Formula & Symmetry & Case & Method & Remark & Result \\
\hline
ScMn2 & Fd-3m & on the lattice of HoMn2 & DFT (PBEsol) & doubtful & largest spin moment on one atom 0.282 μB \\
tetragonal Cu$_2$MnHfS$_4$ & I$\bar{4}$2m, No. 121 & ε$_{biax}$ = +1% in the (010) plane & vdW-DF-C09 & - & largest spin moment on one atom 4.288 μB \\
Eu2CN2Cl2 & C2/m & - & DD-r²SCANH & - & largest spin moment on one atom 6.635 μB \\
trigonal BeMn$_2$Se$_2$Te & P3m1, No. 156 & - & DFT-LDA & not the ground state & largest spin moment on one atom 4.133 μB \\
PuZn2 & P6/mmm & - & DFT (PBEsol) & doubtful & largest spin moment on one atom 4.823 μB \\
trigonal W$_2$VS$_4$Se$_2$ & P3m1, No. 156 & ferromagnetic configuration & SCAN+rVV10 & - & largest spin moment on one atom 1.087 μB \\
tetragonal MnAg$_3$Se$_4$ & I$\bar{4}$2m, No. 121 & ↑↓↑↓ spin stacking of (110) planes & r2SCAN meta-GGA & - & largest spin moment on one atom 2.866 μB \\
orthorhombic Cu$_2$CoI$_4$ & Fmm2, No. 42 & ε$_{biax}$ = +2.25% in the (001) plane & DFT (PBEsol) & - & largest spin moment on one atom 2.105 μB; energy relative to the unstrained cell 2.594 meV/atom; mean in-plane stress, positive in tension 0.644 GPa \\
tetragonal EuHCl (europium hydride chloride) & P4/nmm, No. 129 & ε = +1% along [110], all other strain components zero & r2SCAN meta-GGA & - & largest spin moment on one atom 6.808 μB; energy relative to the unstrained cell 0.504 meV/atom; uniaxial stress, positive in tension 0.857 GPa \\
rhombohedral BaFeSb$_2$O$_6$ & R3, No. 146 & - & vdW-DF-C09 & doubtful: it relaxed to a cell whose proportions differ from the given one's by over 8% & largest spin moment on one atom 3.711 μB \\
monoclinic Na$_2$OsRuF$_{12}$ & C2, No. 5 & - & mBEEF & - & largest spin moment on one atom 2.272 μB \\
monoclinic BaTi$_2$AlO$_6$ & Cm, No. 8 & - & optB88-vdW & - & largest spin moment on one atom 0.681 μB \\
monoclinic LuMoO$_4$ & C2/c, No. 15 & - & HSE06 hybrid DFT & - & largest spin moment on one atom 0.821 μB \\
monoclinic Cr$_2$HfTaC$_2$N$_2$ & C2/m, No. 12 & - & HSE12s & - & largest spin moment on one atom 2.654 μB \\
rhombohedral LiGaMn$_2$O$_6$ & R3, No. 146 & ↑↓↑↓ spin stacking of (0001) planes & DFT (PBEsol) & - & largest spin moment on one atom 2.544 μB; energy relative to the ferromagnetic start -18.74 meV per Mn atom \\
Ca2MnGe2O7 & P-421m & - & r2SCAN meta-GGA & - & largest spin moment on one atom 4.480 μB \\
Cs2LiCrH6 & P-3m1 & spins alternating (10-11) planes & r2SCAN meta-GGA & - & largest spin moment on one atom 3.018 μB; energy relative to the ferromagnetic start 0.63 meV per Cr atom \\
Na2CuF4 & P21/c & +2.4% biaxial strain in the (010) plane & r2SCAN meta-GGA & - & largest spin moment on one atom 0.755 μB \\
monoclinic KNaMnCl$_6$ & C2, No. 5 & UUD spin structure & r2SCAN meta-GGA & - & largest spin moment on one atom 2.899 μB; energy relative to the parallel start -0.001 meV per Mn atom \\
monoclinic HgMnBr$_6$ & C2/m, No. 12 & - & LAK & - & largest spin moment on one atom 3.352 μB \\
PbFCl-type gadolinium oxychloride & - & ε = +3% along [001], all other strain components zero & r2SCAN meta-GGA & - & largest spin moment on one atom 6.754 μB; energy relative to the unstrained cell 2.898 meV/atom; uniaxial stress, positive in tension 1.932 GPa \\
orthorhombic Sr$_2$NiTeO$_6$ & Immm, No. 71 & UUD spin structure & LDA (VWN) & - & largest spin moment on one atom 1.410 μB; energy relative to the parallel start -104.9 meV per Ni atom \\
Mn2CoAl & F-43m & +1.5% biaxial strain in the (110) plane & N12 & doubtful & largest spin moment on one atom 2.191 μB; energy relative to the unstrained cell 6.189 meV/atom; mean in-plane stress, positive in tension 5.976 GPa \\
tetragonal TaCoCu$_2$Al$_4$ & P4/mmm, No. 123 & - & DFT (PBEsol) & doubtful & largest spin moment on one atom 0.294 μB \\